Mo (Fddd, orthorhombic) | DFT (PBEsol) | transverse wave speed c$_{T}$ in a polycrystalline solid 2.842 km s⁻¹ | Debye temperature from elastic wave velocities 381.1 K; vs lab value: Mo (bcc, Im-3m): transverse speed of sound = 3350 m/s, Debye temperature = 380 K (298 K)
Pb3Sn2S3Se2 (R3m), at 2 GPa | DFT (r2SCAN) | minimum optical phonon frequency ω$_{min}$ at the Γ point (imaginary modes negative) 29.23 cm-1
Ag$_{3}$As$_{11}$ (Cm, monoclinic), -2% equibiaxial strain in (001) | MACE-MPA-0 (machine-learned potential) | energy difference ΔE with respect to the unstrained lattice 3.432 meV per atom
BaRuRhP$_{2}$ (I$\bar{4}$m2, tetragonal) | DFT (PBEsol) | formation energy from the elements -1.04 eV atom⁻¹
HfAgNiAl (P6$_{3}$mc, hexagonal) | r2SCAN+SOC | DOS near E$_{F}$ (about ±0.2 eV) 0.551 states/eV per atom
Na2Li2CaP2 (R-3m) | DFT (r2SCAN) | formation energy from the elements -0.83 eV atom⁻¹
In$_{3}$Ga$_{5}$Sb$_{8}$ (I$\bar{4}$m2, tetragonal) | PET-OMat-S (machine-learned potential) | B$_{0}$ 40 GPa
Rb2AgIrCl6 (P-3m1, #164) | TASK (remark: doubtful) | effective mass of electrons 1.95 m_e
MgScIrGe (F-43m) | TASK | directionally averaged hole effective mass (harmonic mean) 0.335 m_e
AlGa$_{2}$AsO$_{7}$ (Cm, monoclinic) | SevenNet-0 (machine-learned potential) | minimum optical phonon frequency ω$_{min}$ at the Γ point (imaginary modes negative) 31.05 cm-1
V$_{2}$Pd (P4/nmm, tetragonal) | DFT (r2SCAN) | intrinsic resistivity at 300 K 25.5 uOhm cm
CaP$_{2}$ (P2$_{1}$/m, monoclinic) | DFT (PBEsol) | B$_{0}$ 57 GPa
Cs$_{2}$NaIrCl$_{6}$ (Fm$\bar{3}$m, cubic), +1.6% strain applied along the [110] axis | DFT (PBEsol) | minimum optical phonon frequency ω$_{min}$ at the Γ point (imaginary modes negative) 39.39 cm-1 | average high-frequency dielectric constant 3.328 | polarization-averaged long-wavelength refractive index 1.824
Ti$_{2}$WNi (P4/mmm, tetragonal) | DFT (r2SCAN) (remark: without LO-TO splitting) | highest optical phonon frequency at Γ 303 cm-1
NaScH$_{4}$ (Cmcm, orthorhombic) | DFT (PBEsol) (remark: doubtful) | average high-frequency dielectric constant 5.113 | polarization-averaged long-wavelength refractive index 2.261
Te$_{2}$P$_{2}$S (R$\bar{3}$m, rhombohedral) | PET-OMat-S+D3(BJ) (machine-learned potential) (remark: without LO-TO splitting) | highest optical phonon frequency at Γ 351 cm-1